{"formula": "OsSbTe", "sg": "P21/c", "xc": "r²SCAN", "electron mass (at 3° from the normal to the bc plane) [m_e]": 0.95, "electron mass (at 3° from c) [m_e]": 1.7, "electron mass (along b) [m_e]": 2.1}